[rev-vdW-DF2] AlH(CH₃)Cl(a) → Al(CH₃)Cl(a) + H(a) on RhAl(110)-Al/Rh (remark: this method missed its lab check): activation barrier from the adsorbed reactant = 0.04 eV, energy of the transition state relative to the gas-phase reactant = -2.61 eV
[r²SCAN+rVV10//rev-vdW-DF2] dissociation of adsorbed Al(CH₃)₂I into adsorbed Al(CH₃)₂ and I on Mo(111) (remark: the same calculation in rev-vdW-DF2 missed its lab check): activation barrier from the adsorbed reactant = 0.10 eV, energy of the transition state relative to the gas-phase reactant = -3.92 eV
[optB88-vdW//rev-vdW-DF2] reaction CH₂C(C)CH₂* → CH₂CCH₂* + C* on Al-terminated θ-CuAl₂(001) (remark: the same calculation in rev-vdW-DF2 missed its lab check; the surface itself rearranges; the saddle has no imaginary mode on a rigid slab; a much lower path may exist): activation barrier from the adsorbed reactant = 1.90 eV
[r²SCAN+rVV10//rev-vdW-DF2] the reaction CHCHCHCHCO* → CCHCHCHCO* + H* on Rh(111) (remark: the same calculation in rev-vdW-DF2 missed its lab check; the slab's lower magnetic state isn't used): activation barrier from the adsorbed reactant = 0.59 eV
[RPBE//rev-vdW-DF2] dissociation of adsorbed CCHCH₂CCCH₂CHC into adsorbed CCHCH₂CCCHCHC and H on Ir(211): activation barrier from the adsorbed reactant = 0.47 eV
[RPBE//rev-vdW-DF2] SiHF_ads → SiH_ads + F_ads on silicon-terminated TiSi₂(111) with the C54 structure (remark: the surface itself rearranges): activation barrier from the adsorbed reactant = 1.01 eV
[RPBE//rev-vdW-DF2] Al(C₂H₅)F(a) → AlF(a) + C₂H₅(a), CoAl(110), Al/Co termination: activation barrier from the adsorbed reactant = 0.43 eV
[optB88-vdW//rev-vdW-DF2] reaction Al(CH3)3* → Al(CH3)2* + CH3* on Al/Ni-terminated NiAl(110) precovered with 4.3 CO per nm², supercell area of 0.94 nm² (remark: the same calculation in rev-vdW-DF2 missed its lab check on clean surfaces' barriers): activation barrier from the adsorbed reactant = 0.23 eV, energy of the transition state relative to the gas-phase reactant = -0.78 eV, energy of the transition state less that on the clean surface, both relative to the gas = -0.05 eV
[r²SCAN+rVV10//rev-vdW-DF2] cyclo[CH(CH₂CH₃)CH₂CH₂CH₂CH₂CH₂]* + * → cyclo[C(CH₂CH₃)CH₂CH₂CH₂CH₂CH₂]* + H* over Ru(101̄1) (remark: the same calculation in rev-vdW-DF2 missed its lab check): activation barrier from the adsorbed reactant = 0.82 eV, energy of the transition state relative to the gas-phase reactant = -0.38 eV
[RPBE//rev-vdW-DF2] Ti(NH₃)F₄(a) → Ti(NH₃)F₃(a) + F(a) on TiN(100)-N/Ti: activation barrier from the adsorbed reactant = 1.49 eV
[rev-vdW-DF2] dissociation of adsorbed CH₃C(O)CHO into adsorbed CH₃C(CH)O and O on Cu(111) (remark: this method missed its lab check): activation barrier from the adsorbed reactant = 1.45 eV, energy of the transition state relative to the gas-phase reactant = 0.32 eV
[rev-vdW-DF2] SiClF₃(a) → SiF₃(a) + Cl(a) on NiSi(111)-Ni/Si (remark: this method missed its lab check): activation barrier from the adsorbed reactant = 0.49 eV, energy of the transition state relative to the gas-phase reactant = 0.21 eV
[rev-vdW-DF2] AlH(N(CH₃)₃)* → AlH* + N(CH₃)₃* on Al/Sc-terminated Al₃Sc(111) (remark: this method missed its lab check): activation barrier from the adsorbed reactant = 0.58 eV
[rev-vdW-DF2] TaNCl₂(a) → TaCl₂(a) + N(a) step on an ε-TaN(101̄1) slab terminated by N (remark: this method missed its lab check; the saddle has no imaginary mode on a rigid slab): activation barrier from the adsorbed reactant = 1.59 eV
[rev-vdW-DF2] elementary step CH₃C(CH)NH* + * → CH₃C(CH)N* + H* on CoSi₂(111) with Si termination (remark: this method missed its lab check): activation barrier from the adsorbed reactant = 1.17 eV
[RPBE//rev-vdW-DF2] the reaction Al(acac)Cl* → Al(acac)* + Cl* on Al/Ir-terminated IrAl(110), acac: acetylacetonate (remark: the top lies below the separated reactants or products): activation barrier from the adsorbed reactant = -0.03 eV